DFT results

Gd₂Cu₃ [I4/mmm, no. 139] / r²SCAN / ρ_calc: 8.78 g/cc / decomposition energy (negative if stable): 90 meV per atom / atomization energy per atom: 4.05 eV/atom / N(E_F): 0.57 per eV per atom
Li2SrSnS4 [I-42m] / r2SCAN+rVV10 / ρ_calc: 3.28 g/cc / decomposition energy (negative if stable): -15 meV per atom / atomization energy per atom: 4.06 eV/atom; vs experiment: density = 3.296 g/cm³ (tetragonal, calculated from X-ray cell)
L12 ErAl₃ / r²SCAN / ρ_calc: 5.54 g/cc / decomposition energy (negative if stable): -20 meV per atom / N(E_F): 0.27 per eV per atom; vs experiment: density = 5.498 g/cm³ (X-ray density)
half-Heusler NdNiBi / r²SCAN / ρ_calc: 9.54 g/cc / decomposition energy (negative if stable): 64 meV per atom
Y₂Ru₂Al [I4/mmm, no. 139] / r²SCAN / ρ_calc: 6.70 g/cc / decomposition energy (negative if stable): 164 meV per atom / atomization energy per atom: 5.23 eV/atom / N(E_F): 0.70 per eV per atom
LiYTe₂ [R3̄m, no. 166] / r2SCAN+rVV10 / ρ_calc: 5.11 g/cc / decomposition energy (negative if stable): -38 meV per atom / atomization energy per atom: 4.27 eV/atom
ZrIr₂Si₂ [I4/mmm, no. 139] / GGA-PBEsol / ρ_calc: 11.54 g/cc / N(E_F): 0.33 per eV per atom
SnNbS₂ [P6̄m2, no. 187] / r²SCAN / ρ_calc: 5.19 g/cc / decomposition energy (negative if stable): 79 meV per atom / atomization energy per atom: 4.81 eV/atom / N(E_F): 0.51 per eV per atom; vs experiment: SnNbS2 (P63/mmc): density = 5.51 g/cm³ (X-ray density, X-ray powder diffraction)
RhTaO₄ [I4₁md, no. 109] / r2SCAN+rVV10 / ρ_calc: 8.64 g/cc / atomization energy per atom: 6.49 eV/atom
SrPtBe [P6₃/mmc, no. 194] / r²SCAN / ρ_calc: 7.70 g/cc / decomposition energy (negative if stable): 60 meV per atom / atomization energy per atom: 4.42 eV/atom / N(E_F): 0.34 per eV per atom
CaPd₆Bi [Pmma, no. 51] / r²SCAN / ρ_calc: 10.76 g/cc / decomposition energy (negative if stable): 27 meV per atom / atomization energy per atom: 4.01 eV/atom / N(E_F): 0.38 per eV per atom
CrB-type ThPt / GGA-PBE / ρ_calc: 14.27 g/cc / decomposition energy (negative if stable): -116 meV per atom / atomization energy per atom: 7.12 eV/atom / N(E_F): 0.67 per eV per atom
ZnAl₃ [Pm3̄m, no. 221] / r²SCAN / ρ_calc: 3.87 g/cc / decomposition energy (negative if stable): 41 meV per atom / atomization energy per atom: 3.02 eV/atom / N(E_F): 0.35 per eV per atom
HfZr2 [P6/mmm] / r²SCAN / ρ_calc: 8.82 g/cc / decomposition energy (negative if stable): -18 meV per atom / atomization energy per atom: 5.94 eV/atom / N(E_F): 0.67 per eV per atom
LiMnO₄ [Cmcm, no. 63] / r2SCAN+rVV10 / ρ_calc: 3.04 g/cc / decomposition energy (negative if stable): 151 meV per atom / atomization energy per atom: 4.28 eV/atom
Ca₂Ge [Fm3̄m, no. 225] / r²SCAN / ρ_calc: 2.75 g/cc / atomization energy per atom: 3.41 eV/atom
RaBeSe₂ [C2/m, no. 12] / r2SCAN+rVV10 / ρ_calc: 6.17 g/cc / decomposition energy (negative if stable): 54 meV per atom / atomization energy per atom: 4.28 eV/atom
KPa₂As₃ [P3̄m1, no. 164] / GGA-PBE / ρ_calc: 7.18 g/cc / decomposition energy (negative if stable): 6 meV per atom / atomization energy per atom: 4.83 eV/atom / N(E_F): 1.08 per eV per atom
Ti₄VTe₄ [I4/m, no. 87] / r²SCAN / ρ_calc: 6.45 g/cc / decomposition energy (negative if stable): -4 meV per atom / atomization energy per atom: 4.34 eV/atom / N(E_F): 0.48 per eV per atom
InGaTeO₆ [P312, no. 149] / r²SCAN / ρ_calc: 6.59 g/cc / decomposition energy (negative if stable): 16 meV per atom / atomization energy per atom: 4.34 eV/atom
TlTcO4 [I41/a] / r²SCAN / ρ_calc: 5.66 g/cc / decomposition energy (negative if stable): -123 meV per atom / atomization energy per atom: 4.75 eV/atom
ThRhSi3 [I4mm] / r²SCAN / ρ_calc: 7.93 g/cc / decomposition energy (negative if stable): -11 meV per atom / atomization energy per atom: 5.90 eV/atom / N(E_F): 0.31 per eV per atom
ThI2F2 [R-3m] / r2SCAN+rVV10 / ρ_calc: 5.91 g/cc / decomposition energy (negative if stable): 70 meV per atom / atomization energy per atom: 5.06 eV/atom
ScSiS₃ [R3̄, no. 148] / r²SCAN / ρ_calc: 2.54 g/cc / decomposition energy (negative if stable): 46 meV per atom / atomization energy per atom: 4.91 eV/atom